Calculated properties

ωB97X-D3(BJ) predicts that the reactant adduct in the vapor-phase ligand-exchange step Hf(CH3)3F + Al(CH3)3 → Hf(CH3)4 + Al(CH3)2F (singlet) has an entropy relative to the separated reactants at 298 K and 1 bar of -209.2 J/(mol K), a d(Hf–Al) of the additional bond between the reactants of 2.68 angstrom, a Mayer bond order of the additional Hf–Al bond between the two reactants of 0.27, a d(Hf–C) of the additional bond between the reactants of 2.62 angstrom, a Mayer bond order of the additional Hf–C bond between the two reactants of 0.35 and a d(C–Al) of the additional bond between the reactants of 2.04 angstrom.
DFT-r2SCAN gives an O atom (bonded to 2 In and 1 Ga; 2.76 Å from the defect) at interstitial H (charge +1; as a hydroxyl; nearest metals In at 2.5 Å, Zn at 2.5 Å, In at 2.6 Å, In at 2.8 Å and In at 3.0 Å) in amorphous multicomponent oxide with In, Ga and Zn cations in a mole ratio of 4:1:1 (remark: not checked against measurements; a learned potential made the glass; without the cell's charged background, about 0.2 eV higher per unit of positive charge; with the core hole its sign may differ) an initial-state contribution to the O 1s binding energy shift from the average over O atoms in the defect-free film of 0.39 eV and an initial-state chemical shift of the O 1s XPS binding energy from the same atom's defect-free value of 0.04 eV.
r2SCAN+rVV10//rev-vdW-DF2 gives the reaction HCOOH* → CHOH* + O* on Ir(211) precovered with 1.6 (Cp) per nm² (1.82 nm² cell) (remark: the same calculation in rev-vdW-DF2 missed its lab check on clean surfaces' barriers) an activation energy from the adsorbed reactant of 0.70 eV and an Ea of the reverse step, with the products adsorbed apart as the reference of 1.39 eV.
r2SCAN + T-matrix and Boltzmann transport predicts that Te on a lattice site in Si (neutral, 1e20 defects/cm³) (remark: this method missed its lab check; rough, as its electronic state depends on the k-points; sensitive to a small gap between the defect's levels) has a mean phonon-defect scattering rate τ⁻¹ at a frequency of 1 THz of 0.83 ns⁻¹, a mean phonon-defect scattering rate τ⁻¹ at a frequency of 1.5 THz of 7.3 ns⁻¹, a mean phonon-defect scattering rate τ⁻¹ at a frequency of 2 THz of 140 ns⁻¹, a mean phonon-defect scattering rate τ⁻¹ at a frequency of 3 THz of 110 ns⁻¹, a mean phonon-defect scattering rate τ⁻¹ at a frequency of 4 THz of 130 ns⁻¹ and a mean phonon-defect scattering rate τ⁻¹ at a frequency of 6 THz of 150 ns⁻¹.
DFT-r2SCAN gives Si diffusion along the Σ17 (530)[001] symmetric tilt grain boundary in bcc Mo (remark: this method missed its lab check) a segregation energy, E_seg, with respect to the most stable bulk site in Mo (negative for attraction) of -0.63 eV.
rev-vdW-DF2 predicts that Cu(CH3C(CH2)CH3) adsorbed on Al/Cu-terminated η2-CuAl(001) (axes b < c < a) (remark: this method missed its lab check) has an E_form (ref. Cu(s), CH4(g), H2(g)) of 2.80 eV.
a mean-field microkinetic model on r2SCAN+rVV10//rev-vdW-DF2 (worse than guessing on published processes) gives thermal ALD of CoSi2 on Co/Si-terminated CoSi2(110) from Co(Me-amd)2, then SiH4, then H2 (doses: 10 Pa for 2 s then 100 Pa for 10 s then 100 Pa for 10 s, with 5 s purges, Me-amd: N,N'-dimethylacetamidinate) (remark: this model missed its lab check; the model has no sink for the precursor's carbon, so any that stays limits growth; the precursor may be bound too weakly, as this method favours another spin; self-limited growth) a net growth per cycle of cobalt at a deposition temperature of 400 °C of 2.2 atoms/nm² and a net growth per cycle of silicon at a deposition temperature of 400 °C of 4.3 atoms/nm².
DFT-r2SCAN gives an O vacancy (charge +1; the missing O was bonded to 1 In and 2 Ga; nearest metals Ga at 1.6 Å, In at 2.1 Å, Ga at 2.8 Å, In at 3.4 Å and Ga at 3.5 Å) in amorphous In-Ga-O with In:Ga = 1:1 (remark: not checked against measurements; a learned potential made the glass) a standard deviation of the complete electron paramagnetic resonance line shape from hyperfine coupling to indium, gallium and hydrogen nuclei of 107.3 mT, a standard deviation σ of the entire In, Ga and H hyperfine pattern in ESR after removing the nucleus with the largest contribution of 60.5 mT and an unpaired-spin participation ratio relative to the cell size (about 180 atoms) of 0.045.
DFT-HSE06 gives a Si–Si defect pair (Si_Hf–Si_Hf) in ordered Hf0.5Zr0.5O2 in Pc, monoclinic (polar orthorhombic phase, Hf and Zr in alternate (001) planes, charge +1, spin 1/2, about C1 symmetry, nucleus: Zr with 7 O at 2.04 to 2.33 Å, 2.33 Å from the atom with the most spin) (remark: a lower, rearranged state exists; the isotropic part is numerically unsure by about 3 MHz; the isotropic part lacks core polarization) a ⁹¹Zr isotropic hyperfine coupling constant of 6.98 MHz.
HSE06 on r2SCAN+rVV10 geometries predicts that layered hexagonal AlN co-doped with 2.08 cat% Li and 4.17 cat% Si, held flat (stress-free, one quasi-random Al45Si2LiN48 cell) (remark: this method missed its lab check) has a calculated VBM–CBM gap (counting any defect levels) of 4.69 eV.
RPBE//r2SCAN+rVV10 gives a neutral As atom on Si's site in clean Si(001)-2×1, strained by +1.5% in its plane (2.44 nm² cell) (remark: r2SCAN+rVV10 missed its lab check; a carrier lies partly on the slab's underside; the reference's carrier lies at the surface, so it depends on that one's depth) a segregation energy from the ninth atomic layer to the top atomic layer (negative if favourable) of -1.15 eV, a ΔE_seg, 9th-to-2nd-layer, negative = favorable of -0.33 eV, a segregation energy from the ninth atomic layer to the third atomic layer (between the dimer rows), negative if favorable of -0.10 eV, an E_seg (9th → 3rd atomic layer, beneath a dimer row), negative when favorable of -0.27 eV, a segregation energy from the ninth atomic layer to the fourth atomic layer (between the dimer rows), negative if favorable of -0.13 eV and an E_seg from layer 9 to layer 4 under a dimer row, negative if favourable of -0.36 eV.
DFT-HSE06 gives Os on a lattice site in diamond (C) (charge -1, spin 1/2, about C3v symmetry, nucleus: C with 3 C at 1.50 Å and 1 Os at 1.82 Å, 1.82 Å from the atom with the most spin) an isotropic HFCC for ¹³C of 70.1 MHz, an axial component b of the carbon-13 hyperfine tensor (A∥ = a + 2b) of 21.9 MHz, a spin density integrated over the atom's Voronoi cell of 0.180 electrons, a l = 0 projected spin population in the atom's PAW sphere of 0.012 electrons and a p-projected spin magnetization within the atom's PAW sphere of 0.104 electrons.
RPBE predicts that the Y atom at the Cu/Ta2N coincidence interface with Cu(111) parallel to Ta-terminated trigonal Ta2N(0001) (one solute atom per 0.72 nm², matched at 13:9 surface cells, rotated by 13.9°, Ta2N strained by -1.2% and -1.2%) (remark: the same calculation in r2SCAN missed its lab check; an idealized interface, with no sites tried inside the Ta2N; the conductor would break within itself first) has a Rice-Wang change in work of separation per solute atom, solute on the Cu fracture surface (negative if embrittling) of -0.62 eV.
TASK on r2SCAN geometries predicts that Sn-doped AlP (F-43m, 7.6×10²⁰ cm⁻³, 3.12% of Al sites substituted) (periodic array of neutral dopants, at the undoped r2SCAN lattice, no spin-orbit coupling) (remark: not checked against measurements) has a free-electron density normalized to the dopant density (n/N_dop) of 1.
DFT-PBEsol predicts that the band of the O-H stretch of OH bonded to Hf (the 3rd highest in wavenumber of 3 such; one mode per cell) at the reacting site before the step Hf-O-H* + SiMe3(NMe2) → Hf-O-SiMe3* + HNMe2 (earlier: HfCl4 binds at O-H and loses Cl as HCl, then H2O replaces the grafted group's Cl with OH, releasing HCl (three times)) on α-cristobalite SiO2(101) with a single-silanol density of 4.9 nm⁻² (1.6 nm² cell) (remark: not checked against measurements) has an infrared intensity I⊥ (per cell, field perpendicular to the surface plane) of 25 km/mol.
DD-r2SCAN + one-dimensional multiphonon theory with HSE06 coupling gives a substitutional Al impurity at the Y site in cubic Y2O3 in Ia-3, cubic (on the Y site with 6 O neighbours at a mean 2.28 Å, net spin 1 μB at charge +1 and 0 μB at charge 0) (remark: the host also self-traps holes; from an extrapolated curve; such values missed their lab check badly, and real capture can be far faster) a hole trapping cross-section at 300 K, direct multiphonon mechanism, trap charge 0 before capture of 2.1e-15 cm².